First-principles data

| Formula | Symmetry | Functional | Electron Frohlich coupling | Electron polaron binding [meV] | Electron polaron mass [m_e] | Hole Frohlich coupling | Hole polaron binding [meV] | Mean longitudinal polar phonon [meV] |
|---|---|---|---|---|---|---|---|---|
| Mg2Sn2AsP3 | C2 | r²SCAN+rVV10 and r²SCAN | 0.192 | 7.9 | 0.16 | 0.340 | 14 | 41 |